At the r²SCAN shifted to the HSE06 gap level, O5PbY2 (Pbam, #55) shows a long-wavelength refractive index of 2.19, an optical permittivity ε_opt of 4.78, a 589 nm refractive index of 2.27, a long-wavelength refractive-index anisotropy of 0.129, a refractive-index anisotropy at 589 nm of 0.127 and an E_onset (direct absorption, α = 1/μm) of 2.65 eV.

At the r²SCAN+rVV10 shifted to the HSE06 gap level, C12H12N4 (C2/c, #15) shows a long-wavelength refractive index of 2.09, an optical permittivity ε_opt of 4.38, a 589 nm refractive index of 2.58, a long-wavelength refractive-index anisotropy of 0.701, a refractive-index anisotropy at 589 nm of 1.542 and an E_onset (direct absorption, α = 1/μm) of 1.88 eV.

According to r²SCAN+rVV10 shifted to the HSE06 gap, Cl6HgNpTl2 (R3, #146) has a long-wavelength refractive index of 1.89, an optical permittivity ε_opt of 3.57, a 589 nm refractive index of 1.95, a long-wavelength refractive-index anisotropy of 0.068, a refractive-index anisotropy at 589 nm of 0.082 and a reciprocal dispersive power of 16.

At the r²SCAN+rVV10 shifted to the HSE06 gap level, Ba2CaGa2P4 (C2/m, #12) shows a long-wavelength refractive index of 3.08, an optical permittivity ε_opt of 9.47, a 589 nm refractive index of 3.55, a long-wavelength refractive-index anisotropy of 0.142, a refractive-index anisotropy at 589 nm of 0.367 and an E_onset (direct absorption, α = 1/μm) of 0.98 eV.

According to r²SCAN+rVV10 shifted to the HSE06 gap, K2PaSb2Se6 (C2/m, #12) has a long-wavelength refractive index of 2.61, an optical permittivity ε_opt of 6.84, a 589 nm refractive index of 2.85, a long-wavelength refractive-index anisotropy of 0.357, a refractive-index anisotropy at 589 nm of 0.502 and an E_onset (direct absorption, α = 1/μm) of 2.25 eV.

At the r²SCAN shifted to the HSE06 gap level, LiMgPO4 (Pnma) shows a long-wavelength refractive index of 1.60, an optical permittivity ε_opt of 2.56, a 589 nm refractive index of 1.61, a long-wavelength refractive-index anisotropy of 0.023, a refractive-index anisotropy at 589 nm of 0.023 and a reciprocal dispersive power of 89.

At the r²SCAN+rVV10 shifted to the HSE06 gap level, ILaO2Sr (Cmcm, #63) shows a long-wavelength refractive index of 1.99, an optical permittivity ε_opt of 3.96, a 589 nm refractive index of 2.04, a long-wavelength refractive-index anisotropy of 0.089, a refractive-index anisotropy at 589 nm of 0.099 and a reciprocal dispersive power of 29.

At the r²SCAN+rVV10 shifted to the HSE06 gap level, C14H14MnN10 (P21/c, #14) shows a long-wavelength refractive index of 1.92, an optical permittivity ε_opt of 3.67, a 589 nm refractive index of 2.10, a long-wavelength refractive-index anisotropy of 0.583, a refractive-index anisotropy at 589 nm of 0.830 and an E_onset (direct absorption, α = 1/μm) of 1.98 eV.

At the r²SCAN shifted to the HSE06 gap level, AcCsO2 (P63/mmc, #194) shows a long-wavelength refractive index of 1.90, an optical permittivity ε_opt of 3.60, a 589 nm refractive index of 1.93, a long-wavelength refractive-index anisotropy of 0.040, a refractive-index anisotropy at 589 nm of 0.043 and a reciprocal dispersive power of 34.

According to r²SCAN+U shifted to the HSE06 gap, CrF2Na5O8P2 (P-3, #147) has a long-wavelength refractive index of 1.56, an optical permittivity ε_opt of 2.42, a 589 nm refractive index of 1.57, a long-wavelength refractive-index anisotropy of 0.005, a refractive-index anisotropy at 589 nm of 0.006 and a reciprocal dispersive power of 59.

At the r²SCAN+U shifted to the HSE06 gap level, ZnFe2V3O11 (P-1) shows a long-wavelength refractive index of 2.34, an optical permittivity ε_opt of 5.47, a 589 nm refractive index of 2.34, a long-wavelength refractive-index anisotropy of 0.159, a refractive-index anisotropy at 589 nm of 0.209 and an E_onset (direct absorption, α = 1/μm) of 1.16 eV.

According to r²SCAN shifted to the HSE06 gap + SOC, C3F2K2O9Pb3 (P63/mmc, #194) has a long-wavelength refractive index of 1.87, an optical permittivity ε_opt of 3.50, a 589 nm refractive index of 1.92, a long-wavelength refractive-index anisotropy of 0.187, a refractive-index anisotropy at 589 nm of 0.206 and a reciprocal dispersive power of 24.

According to r²SCAN+rVV10 shifted to the HSE06 gap, Cl6CsIn2Np (R3, #146) has a long-wavelength refractive index of 1.81, an optical permittivity ε_opt of 3.29, a 589 nm refractive index of 1.86, a long-wavelength refractive-index anisotropy of 0.006, a refractive-index anisotropy at 589 nm of 0.009 and a reciprocal dispersive power of 27.

At the r²SCAN+rVV10 shifted to the HSE06 gap level, C9H10ClF2NPd (P-1, #2) shows a long-wavelength refractive index of 1.80, an optical permittivity ε_opt of 3.23, a 589 nm refractive index of 1.84, a long-wavelength refractive-index anisotropy of 0.329, a refractive-index anisotropy at 589 nm of 0.369 and a reciprocal dispersive power of 26.

At the r²SCAN shifted to the HSE06 gap level, Ca3Y2NpN6 (C2/m) shows a long-wavelength refractive index of 2.55, an optical permittivity ε_opt of 6.48, a 589 nm refractive index of 2.73, a long-wavelength refractive-index anisotropy of 0.113, a refractive-index anisotropy at 589 nm of 0.143 and a reciprocal dispersive power of 9.4.

According to r²SCAN shifted to the HSE06 gap, EuKO2 (P63/mmc, #194) has a long-wavelength refractive index of 1.82, an optical permittivity ε_opt of 3.30, a 589 nm refractive index of 1.86, a long-wavelength refractive-index anisotropy of 0.128, a refractive-index anisotropy at 589 nm of 0.152 and a reciprocal dispersive power of 27.